According to r²SCAN, CoPdNi4Si12 [#65] has an enthalpy of formation of -0.34 eV atom⁻¹.
At the PET-OMat-S+D3(BJ) (machine-learned potential) level, Cs4HfZrBr12 [#166] shows an enthalpy of formation of -1.98 eV atom⁻¹.
According to SevenNet-l3i5 (machine-learned potential), B2 RuZr has an enthalpy of formation of -0.66 eV atom⁻¹. Experimentally, it has a formation enthalpy of -150 kJ/mol (calorimetry).
According to SevenNet-l3i5 (machine-learned potential), NdYTa2O8 [#3] has an enthalpy of formation of -3.23 eV atom⁻¹.
At the GGA-PBEsol level, Co3Ge2S2 [#166] shows an enthalpy of formation of -0.36 eV atom⁻¹.
According to LDA, vacancy-ordered double perovskite rubidium hexachlorotitanate (remark: doubtful: it includes the strain energy of another functional's geometry) has an enthalpy of formation of -2.00 eV atom⁻¹. Experiment gives Rb2TiCl6 (Fm-3m) a formation enthalpy of -1767 kJ/mol.
According to PBE+D3(BJ), Ga2AlAsSb2 [#44] (remark: doubtful: it includes the strain energy of another functional's geometry) has an enthalpy of formation of -0.16 eV atom⁻¹.
At the PBE+D3(BJ) level, a two-dimensional (2D) nanosheet of Bi2Te2Se [#166] (1L) shows an enthalpy of formation of -0.21 eV atom⁻¹.
At the AM05 level, ordered PdSi0.5Ge0.5 [#26] (remark: doubtful: it includes the strain energy of another functional's geometry) shows an enthalpy of formation of -0.52 eV atom⁻¹.
At the GGA-PBE level, gamma′-TaCo3 (remark: doubtful: it includes the strain energy of another functional's geometry) shows an enthalpy of formation of -0.19 eV atom⁻¹.
According to r²SCAN, ordered Ta0.375Nb0.625 [#47] has an enthalpy of formation of 0.00 eV atom⁻¹.
At the PET-OMat-S+D3(BJ) (machine-learned potential) level, Re3Te2Se2Br [#2] shows an enthalpy of formation of -0.31 eV atom⁻¹.
According to GGA-PBEsol, GeSc2Te4 [#119] (remark: doubtful: it includes the strain energy of another functional's geometry) has an enthalpy of formation of -0.81 eV atom⁻¹.
According to r²SCAN+rVV10, ordered In0.5Ga0.5S [#160] (remark: doubtful: it includes the strain energy of another functional's geometry) has an enthalpy of formation of -0.74 eV atom⁻¹.
According to MACE-MPA-0 (machine-learned potential), MoGaAs [#107] has an enthalpy of formation of -0.15 eV atom⁻¹.
At the r²SCAN level, Sn4S6TeSe [#160] shows an enthalpy of formation of -0.44 eV atom⁻¹.
At the GGA-PBEsol level, bismuth phosphide (BiP) [#160] shows an enthalpy of formation of 0.05 eV atom⁻¹.
According to r²SCAN, Mg2Zn5CdO8 [#6] has an enthalpy of formation of -1.89 eV atom⁻¹.
According to PET-OMat-S (machine-learned potential), Hf5CN4 [#87] has an enthalpy of formation of -1.68 eV atom⁻¹.
According to PBE+D3(BJ), HfSnS2Se2 [P2/m] has an enthalpy of formation of -0.91 eV atom⁻¹.
At the LDA level, CuNiCo4S8 [F-43m] shows an enthalpy of formation of -0.69 eV atom⁻¹.
At the r²SCAN+rVV10 level, akimotoite (magnesium metasilicate) [#148] shows an enthalpy of formation of -3.07 eV atom⁻¹. Experiment gives MgSiO3 (R-3) a formation enthalpy of -1490 kJ/mol (ilmenite, 298 K).
According to GGA-PBE, CaMgGe4O10 [#1] has an enthalpy of formation of -1.98 eV atom⁻¹.
At the GGA-PBEsol level, Bi3SbS3Te3 [#8] shows an enthalpy of formation of -0.22 eV atom⁻¹.